Calculated properties

chlorine incorporated in place of oxygen in an amorphous In-Ga-O network (In-to-Ga ratio of 2 to 1), E_F − E_CBM = 0, vs. ½Cl2 and ½O2 / HSE (remark: a learned potential made the glass; not checked against measurements; some sites trap no further electrons; some of its traps are shallow in r2SCAN, and may ionise in a larger cell) / σ of the defect formation energy E^f over all sampled sites for q = -1: 0.63 eV
the reaction SiF2CH3* → CH3* + SiF2* on Si-terminated Mo5Si3(110) / rev-vdW-DF2 (remark: this method missed its lab check) / activation energy from the adsorbed reactant: 1.10 eV